DFT results

Si: the Si(001) surface with 1 B, 2 Cl and 2 H added, structure e687b9 by our DFT code (PBEsol) -> ΔE vs. initial structure 1.23 eV
LuIrSi (space group Pnma), (101) slab by DFT-r2SCAN -> E_surf 1.6 J m⁻²
Zr2ReOs (space group Fm-3m), (311) slab, same orientation, cut at a different position by DFT-r2SCAN -> E_surf 2.9 J m⁻²
lead bromide fluoride (space group P4/nmm) by r2SCAN+rVV10 -> E_form -1.9 eV/atom
AcPt2Sn2 (space group C2/m), (201) surface by DFT-r2SCAN -> E_surf 0.9 J m⁻²
Ca2AcPtGe2 (space group Pnma) by DFT-r2SCAN -> mean atomic volume 27 Å³ per atom
Lu4Pd3 (space group I4/mmm), compare: mixture by PBEsol against the same mixture -> energy above the competing phase assemblage at the GGA-PBEsol level 41 meV atom⁻¹
SiSb (space group P63/mmc) by DFT-r2SCAN -> mass density 4.16 g/cc, cohesive energy (E_coh) 3.49 eV/atom
Rh3PbC (space group Pm-3m) by DFT-r2SCAN -> E_form 0.1 eV/atom
Os/Co2/Re1/Ag1 at +0.5% strain by spin-polarised PBEsol -> E_vac − EF 4.77 eV, work of separation of the capping layer 6.67 J m⁻²
carbon-doped GaP with a dopant concentration of 10^17.75 cm⁻³, annealed at 500 °C after growth at 1000 °C, an anion share of 0 and a hydrogen pressure of 10^−2 bar by VASP (PBEsol) -> log₁₀(p/cm⁻³) 17.68, acceptor ionization energy 0.0392 eV, log10(compensating charge concentration [cm^-3]) 12.58, dopant supersaturation 0.295 eV
BaAgAs (space group P63/mmc) by DFT-r2SCAN -> magnetic moment 0.0 μB/atom
Ca3Mg5Cu2P6 (space group P3m1) by r2SCAN+rVV10 -> E_form -1.0 eV/atom
Ru2BeSi (space group Fm-3m) by DFT-r2SCAN -> E_form -0.6 eV/atom
Hf in Rh at 740 °C by PBEsol barriers and modes in the five-frequency model -> log10 of the impurity diffusion coefficient in cm² s⁻¹ -20.74
10^20.22 cm⁻³ Ga-doped germanium grown at a temperature of 900 °C by HSE (25% exact exchange in Si, 33% in Ge) defect energies with mass action (remark: in holes, at the solubility limit) -> base-10 logarithm of the doping limit per cm³ 20.72
CuZn3Te4 (space group P63mc) by DFT-PBE -> calculated energy gap 0.0 eV
BeCN2 (space group Pnma) by r2SCAN+rVV10 -> calculated energy gap 1.3 eV
ZnSnP14 (space group Pnma), interstitial H by the study of a defect (r2SCAN, against HSE06's band edges) -> E_f(defect) at EF = (EV + EC)/2 for the most favorable chemical potentials 1.16 eV, formation energy of interstitial H⁺ with the Fermi level at the valence band maximum 0.22 eV
4H-SiC with aluminum and tin doping concentrations of 10^19.58 and 10^17.2 cm^-3, respectively, grown at 1950 °C, an anion share of 0.5 and a hydrogen pressure of 10^−1 bar by our DFT code (r2SCAN) (remark: hydrogen from H2 or its compound with the anion, whichever gives it the lower chemical potential) -> log₁₀(p/cm⁻³) 18.84, log10(compensating charge concentration [cm^-3]) 14.64, dopant supersaturation 0.341 eV
F–Si(O)–Si(O)–H dimers at −1% strain by DFT-PBE -> strain and crowding energy E_strain+crowding 2.24 eV per dimer, ionization energy (IE) 5.80 eV
CsPbTeF7 (space group Pmn21) by DFT-r2SCAN -> calculated Eg (direct) 4.55 eV
KTh4As5 (space group R-3m) by DFT-r2SCAN -> E_form -1.4 eV/atom
2 nm of TiN with Σ5(210) boundaries lined with Al and S by our DFT code (PBE) with saddles -> log10(lifetime in hrs) 3.73, Cu solution energy 0.924 eV, Em(Cu) 0.895 eV, boundary energy σGB -0.688 J m⁻²